DFT results

With SevenNet-0 (machine-learned potential), we obtain for Bi4Se3O4 (Amm2) (-3.6% biaxial strain in the (010) plane) (remark: without LO-TO splitting) a highest optical phonon frequency at Γ of 385 cm^-1. Calculations on TeO3 (P6322) with revPBE0 yield a calculated minimum direct band gap of 2.833 eV. Calculations on intermetallic PdMn8 (I4/mmm) (on the lattice of PdNi8) with r2SCAN yield an average nearest-neighbor distance of 2.373 Å and an average Mn-site bond length (12 nearest neighbors) of 2.494 Å. With HSE06, we obtain for TiNbAlC (titanium niobium aluminum carbide) (P63mc) (remark: doubtful: it includes the strain energy of another functional's geometry) an energy relative to the P-6m2 phase of 1.29 meV per atom. Calculations on Sr5CdO6 (C2/m) with MACE-MPA-0 (machine-learned potential) yield a ΔHf of -2.57 eV/atom. With PBEsol+DMFT, we obtain for NiCoO2 (R-3m) (+1.2% biaxial strain in the (0001) plane) a largest persistent d-electron local moment in the paramagnet of 0.739 μ_B, a maximum instantaneous local moment of a d shell of 1.136 μ_B and a quasi-particle mass in units of the bare band mass of 4.385. Calculations on Zn2CdSe3 (zinc cadmium selenide) (I212121) with HSE06 yield a density of 5.936 g/cm³, an average nearest-neighbor distance of 2.534 Å, a lattice parameter a of 4.114 Å, a b-axis lattice constant of 6.962 Å, a length of lattice vector c of 18.76 Å and a Zn–neighbour distance averaged over the 4 closest atoms of 2.524 Å. Calculations on Ag3C3N3TeS2 (Cm) with HSE06 yield a density of 3.199 g/cm³, an average nearest-neighbor distance of 1.587 Å, a lattice parameter a of 7.760 Å, a b-axis lattice constant of 13.52 Å, a length of lattice vector c of 6.417 Å and a β angle of the conventional unit cell of 113.7 degrees. Calculations on ordered Sn0.5Si0.5O2 (C2221) with PBEsol yield a cell volume per atom of 16.2 A^3/atom. Calculations on Hf2Ta3MoC6 (hafnium tantalum molybdenum carbide) (P-3m1) with MS1 yield a cell volume per atom of 11.3 A^3/atom. Calculations on MgCdZnO3 (magnesium cadmium zinc oxide) (R3m) with HSEsol yield a cell volume per atom of 12.9 A^3/atom. Calculations on Cu3NbSe3Te (R3m) with PBEsol yield a static dielectric constant ε0 of 8.9. Calculations on In3Sb2 (indium antimonide) (P-3m1) with LDA yield a cell volume per atom of 29.2 A^3/atom. With HSE06, we obtain for Co2Ni2GeSi (P4mm) (remark: doubtful) a ΔHf of -0.22 eV/atom. Calculations on CaRhAlSi2 (calcium rhodium aluminum silicide) (I-4m2) with r2SCAN yield a wavenumber of the lowest-lying optical phonon at the Brillouin zone centre (negative if imaginary) of 137.7 cm^-1. With PET-OMat-S+D3(BJ) (machine-learned potential), we obtain for AlGaSe2 (Cm) (remark: without LO-TO splitting) a highest optical phonon frequency at Γ of 405 cm^-1.